First-principles data

compound	symmetry	system	functional	remark	result
bare Mo(110)	-	reaction MoO2Br2 → MoO2Br* + Br* at a full inhibitor layer of (dimethylamino)trimethylsilane (bound by SiMe3(NMe2) → SiC5H14N* + ½ H2; 2.0 per nm²), 1.54 nm² cell	r2SCAN+rVV10	other bonds change too; the inhibitors move aside, over an unknown barrier	shorter of the two reacting Mo-Br distances at the TS 2.70 Å; longer of the two Mo-Br distances involved in the reaction at the transition state 3.30 Å; reacting molybdenum–molybdenum internuclear distance in the activated complex 3.45 Å
amorphous In-Ga-Zn oxide (In:Ga:Zn = 4:2:3)	-	O atom (bonded to 2 In and 2 Zn at 1.92 to 2.17 Å), defect-free, quenched sample 2	r²SCAN	such values missed their lab check; a learned potential made the glass	nuclear quadrupole coupling constant C_Q of ¹⁷O 0.74 MHz; EFG asymmetry parameter η 0.60
TaSi2	P6422	(10-11) surface, outer planes as cut: Si/TaSi/Ta/TaSi at depths of 0.0/0.5/1.1/1.7 Å	rev-vdW-DF2	not checked against measurements	specific surface energy (at mid-range chemical potentials) 2.33 J m-2; specific surface energy (Si-poor limit) 2.28 J m-2; specific surface energy (Si-rich limit) 2.39 J m-2
gas-phase dissociation V(OiPr) → V + OiPr	-	-	ωB97M-V//ωB97X-D3(BJ)	not checked against measurements; a ground state's spin is unsure	bond strength (BDE, 0 K) 3.78 eV
the third transition state in the aqueous cleavage of the Si-N bond of Si(NH2)2-NH in the ring Si(NH2)2NH(SiH2NH)2 (a cluster model of silicon nitride) by water (helped by H3PO4)	-	3 further explicit waters, etchant at 1 mol/L, associative path; at this point: H transfer	ωB97M-V/SMD//B3LYP-D4	-	Wiberg bond index of the Si–N bond to the leaving group 0.62; net atomic charge of the silicon centre from intrinsic atomic orbitals 1.75 e; IAO-derived partial atomic charge on the N being displaced -1.06 e
reaction Ru(dmbd)(CO)3(g) + 3 H2(g) → Ru(s) + 2 C2H4(g) + 3 CO(g) + 2 CH4(g)	-	dmbd: 2,3-dimethylbutadiene	optB88-vdW//rev-vdW-DF2	this method missed its lab check, putting depositions too far uphill	reaction energy from total electronic energies 1.66 eV; reaction free energy at 200 °C with each gas at 1 bar -0.60 eV; reaction free energy at 300 °C with each gas at 1 bar -1.10 eV; reaction free energy at 400 °C with each gas at 1 bar -1.58 eV
La2MgNi2	P4/mbm	r2SCAN structure	PBEsol + Boltzmann transport with a constant mean free path	the same calculation in r2SCAN missed its lab check	low-field Hall coefficient R_0 for H ∥ a at T = 295 K -0.782 ×10⁻¹⁰ m³/C; normal Hall coefficient at 295 K in a weak magnetic field parallel to c (negative for n-type conduction) -0.704 ×10⁻¹⁰ m³/C; directionally averaged low-field Hall coefficient R_0 at T = 295 K -0.756 ×10⁻¹⁰ m³/C
S substituting for Al at the coincidence interface of Al3Sc(111) with N-terminated WC-type TaN(0001)	-	substituting on the most open Al site, one solute atom per 0.87 nm², matched at 1:4 surface cells, rotated by 0°, TaN strained by -1.6% and -1.6%	r²SCAN	not checked against measurements; an idealized interface, with no sites tried inside the TaN	E_seg vs. substitutional solute in bulk Al₃Sc (E_seg < 0: segregation favored) -0.44 eV
wurtzite Al0.67Sc0.33N with Ga on 8.33% of the cation sites	-	(0001) film at -1% biaxial strain, one quasi-random Al28Sc16Ga4N48 cell, single domain	LDA	the same calculation in r2SCAN+rVV10 missed its lab check	effective thin-film piezoelectric coefficient d33,f (substrate-clamped, along the surface normal) 10.62 pm/V
MgO	Fm-3m	C on O's site, charge +1, spin 3/2, about Oh symmetry	PBEsol on HSE06 geometries	-	spin population summed over all C atoms 2.05 electrons; spin population summed over all Mg atoms 0.29 electrons; spin population summed over all O atoms 0.66 electrons
gas-phase dissociative electron attachment e⁻ + GeMe2Br → GeMeBr⁻ + CH3	-	-	B2GP-PLYP-D3(BJ)//ωB97X-D3(BJ)	not checked against measurements	thermochemical threshold at 0 K 0.61 eV
the gas-phase reaction SiMe3(NHiPr) → SiHMe3 + HN=CMe2	-	-	r2SCAN-D4//PBE0-D3(BJ)	not checked against measurements	H_TS − H_reactants at 298 K, single step 296.8 kJ/mol
clean TiN(100) surface	-	MoCl5 adsorbed on a full inhibitor layer of thiophene (bound by thiophene → C4H3S* + ½ H2; 3.9 per nm²), less one molecule per cell,, 1.78 nm² cell	rev-vdW-DF2//r2SCAN+rVV10	not checked against measurements; its electronic state is in doubt	E_ads of the molecule (negative = bound) -3.25 eV
gaseous carbonyl fluoride (COF2)	-	C atom (bonded to O and 2 F), isolated molecule	r2SCAN on r2SCAN+rVV10 geometries	-	Bader charge on C in the ground state 2.43 e; Q_Bader of C (final state, incl. core-hole charge) 1.34 e
the reaction Al(C2H5)2* + TiI4* → Al(C2H5)2I* + TiI3* on Al-terminated γ-TiAl(110)	-	-	harmonic transition-state theory on RPBE//rev-vdW-DF2	the saddle has no imaginary mode on a rigid slab; may include the slab's own magnetism; the program warned about an electronic state; close to its periodic image, so may depend on the cell's size; a reactant or product has no intact minimum	log10 of the site-normalized backward rate constant in s⁻¹ at unit coverages, 300 °C 10.8
amorphous In-Ga oxide (In:Ga = 3:1)	-	In atom (bonded to 5 O; to 6 O without the defect; 2.04 Å from the defect) at an O vacancy holding one H (charge -1; as H on metal; the missing O was bonded to 1 In and 2 Ga; nearest metals Ga at 1.7 Å, Ga at 1.9 Å, In at 2.0 Å, In at 3.2 Å and Ga at 3.2 Å)	r²SCAN	not checked against measurements; a learned potential made the glass; it may ionize in a larger cell; metals trap two of the electrons, and in HSE06 such forms are almost never as stable as charge +1; without the cell's charged background, about 0.2 eV higher per unit of positive charge; with the core hole its sign may differ	initial-state In 1s core-level shift (CLS) from the mean In binding energy in the defect-free film -0.43 eV; initial-state ΔBE(In 1s) vs. the same atom without the defect 0.09 eV
SrPdIn₂	Cmcm	r2SCAN structure, axes a < c < b	PBEsol	-	⟨v_F⟩ 6.81 ×10⁵ m/s
gas-phase ion-pair formation e⁻ + AsH(NMe2) → As(NMe2)⁺ + H⁻ + e⁻	-	-	PBE0-D3(BJ)//ωB97X-D3(BJ)	not checked against measurements	thermochemical threshold at 0 K 9.16 eV
hydrogenated amorphous silicon (a-Si:H) containing 10% hydrogen (H₁₂Si₁₀₈ supercell)	-	reaction Si-Si + H2 → Si-H + H-Si of one molecule with one Si-Si bond, at one 2.43 Å bond picked for a low product, with the attacked Si bonded to 4 Si, and the leaving Si to 4 Si at angles of 62°, 91° and 119° to the bond	r2SCAN on r2SCAN+rVV10 geometries	barely checked against measurements; a learned potential made the glass; some cells of the glass have a lower form; probably about 0.2 eV too low, to judge by coupled cluster on molecules; the highest of 2 saddles; a higher saddle may lie on the way	TS energy (relative to the isolated molecule and bare glass) 1.46 eV
the reaction CH3CHCH* → CH2CHCH* + H* on Cu(111)	-	-	r2SCAN+rVV10//rev-vdW-DF2	the same calculation in rev-vdW-DF2 missed its lab check	barrier height from the adsorbed reactant to the transition state 1.10 eV
In-doped 4H-SiC (P6₃mc, 1.0×10²¹ cm⁻³, 2.08% of Si sites substituted)	-	periodic array of neutral dopants, site beside 4 C (hexagonal), at the undoped r2SCAN lattice, site symmetry 3m, no spin-orbit coupling	TASK on r2SCAN geometries	not checked against measurements; another form is close in energy, and other methods may prefer it	Fermi energy below the valence band edge for jellium doping of the pure host to the same hole density 0.167 eV
individual Ne atom on a suspended, defect-free hexagonal bilayer SiO₂ membrane	-	-	HSE06-D3(BJ) on r2SCAN+rVV10 geometries	r2SCAN+rVV10 missed its lab check on the few such cases measured; partly strain, at r2SCAN+rVV10's lattice constant	permeation TS energy (gas-phase reference) 0.271 eV; diffusion barrier through the sheet, starting from the physisorption site 0.306 eV; overall translocation barrier relative to the in-pore binding site 0.297 eV
substitutional Ti atom in the top layer of Ir(111)	-	-	rev-vdW-DF2	-	vertical offset of Ti above the highest atoms of the clean substrate 0.08 Å; Ti displacement from the ideal lattice site 0.08 Å; distance from the titanium atom to its nearest iridium neighbor 2.71 Å; Bader effective charge of Ti 1.43 e; maximum relaxation distance of any host atom 0.04 Å
the aqueous cleavage of the Ge-O bond of GeCl2(OH)-OGeH3 (a cluster model of GeO2) by HF2⁻	-	3 further explicit waters, etchant at 1 mol/L, associative path	B3LYP-D4/C-PCM	this method missed its lab check	free-energy increase ΔG at 25 °C between the two states identified by ωB97M-V as setting the barrier 36.9 kJ/mol